Simulation summary

Formula; Space group; Case; Theory; Result
cubic Hf3 O1 Ta1; No. 221; +1.5% uniaxial strain along [110]; HSE06; lowest zone-center optical phonon frequency (negative if imaginary) 109.5 1/cm
D03-ordered Fe3Al; -; -1% biaxial strain in the (001) plane; MEAM (force field); lowest zone-center optical phonon frequency (negative if imaginary) 227.6 1/cm
CaCuSb; P63/mmc; -; HISS; lowest zone-center optical phonon frequency (negative if imaginary) 63.12 1/cm
orthorhombic Mg2 Sn1 Te3; No. 71; -; r2SCAN; lowest zone-center optical phonon frequency (negative if imaginary) 58.09 1/cm
monoclinic Cd1 O2 Sr2 Te2 Zn1; No. 8; -; PBEsol; "lowest zone-center optical phonon frequency (negative if imaginary) 30.32 1/cm; mean electronic dielectric constant ε∞ 6.089; directionally averaged long-wavelength refractive index 2.467"
NiAs-type MgTe; -; -3% biaxial strain in the (11-20) plane; AM05; "lowest zone-center optical phonon frequency (negative if imaginary) 100.6 1/cm; mean electronic dielectric constant ε∞ 9.072; directionally averaged long-wavelength refractive index 3.012"
Pr2Zr2O5S2; I4/mmm; -; MACE-MPA-0 (machine-learned potential); lowest zone-center optical phonon frequency (negative if imaginary) 47.40 1/cm
zircon-type HfSiO4; -; +1.5% uniaxial strain along [001]; PBEsol+SOC; lowest zone-center optical phonon frequency (negative if imaginary) 139.6 1/cm
tetragonal Ag2 Au1 O4 Ti1 Tl1; No. 111; -; MACE-MPA-0 (machine-learned potential); lowest zone-center optical phonon frequency (negative if imaginary) -112.3 1/cm
tetragonal Cu4 Ni1; No. 87; -; PET-OMAD-S (machine-learned potential); lowest zone-center optical phonon frequency (negative if imaginary) 164.2 1/cm
tetragonal Sb1 Ti1 Zr1; No. 129; -; PET-MAD-S 1.6 (machine-learned potential); lowest zone-center optical phonon frequency (negative if imaginary) 65.34 1/cm
monoclinic In1 Li5 O4; No. 10; -; PBEsol; "lowest zone-center optical phonon frequency (negative if imaginary) 153.3 1/cm; mean electronic dielectric constant ε∞ 3.523; directionally averaged long-wavelength refractive index 1.877"
orthorhombic C6 Mo1 Si4 Ti1; No. 25; -; PBEsol; lowest zone-center optical phonon frequency (negative if imaginary) 87.27 1/cm
tetragonal Al1 As2 Ga2 N1; No. 119; at 2.5 GPa; PBEsol; lowest zone-center optical phonon frequency (negative if imaginary) 65.73 1/cm
orthorhombic Ag2 Ge1 S1 Te2; No. 36; -; GAM; lowest zone-center optical phonon frequency (negative if imaginary) 19.80 1/cm
YMoGa; P4/nmm; -; r2SCAN; lowest zone-center optical phonon frequency (negative if imaginary) 104.2 1/cm
hexagonal Pt1 Sc1 Sn1; No. 186; -; PBEsol; "lowest zone-center optical phonon frequency (negative if imaginary) 66.66 1/cm; phonon-limited basal-plane resistivity at 300 K 46.17 micro-ohm cm; c-axis electron-phonon resistivity at 300 K 42.50 micro-ohm cm; e-ph coupling constant 0.702; electronic MFP λe (T = 300 K) 3.786 nm"
orthorhombic Cd1 Hg3 Te4; No. 25; -; PET-OMat-S (machine-learned potential); lowest zone-center optical phonon frequency (negative if imaginary) 25.28 1/cm
monoclinic Au1 In1 Te4; No. 12; -3% biaxial strain in the (001) plane; r2SCAN; lowest zone-center optical phonon frequency (negative if imaginary) 42.95 1/cm
ScNi5; F-43m; +1.6% biaxial strain in the (111) plane; PET-OMAD-S (machine-learned potential); lowest zone-center optical phonon frequency (negative if imaginary) 96.26 1/cm
rhombohedral Be2 Cd3 Se2 Te3; No. 160; -; PBEsol; lowest zone-center optical phonon frequency (negative if imaginary) 20.50 1/cm
orthorhombic Ni1 Sc1; No. 63; -; SevenNet-l3i5 (machine-learned potential); lowest zone-center optical phonon frequency (negative if imaginary) 105.7 1/cm
La3SbAs2; Immm; -; r2SCAN; lowest zone-center optical phonon frequency (negative if imaginary) 77.03 1/cm
monoclinic Au3 Pt1; No. 12; +1.2% biaxial strain in the (001) plane; PBEsol; lowest zone-center optical phonon frequency (negative if imaginary) 57.26 1/cm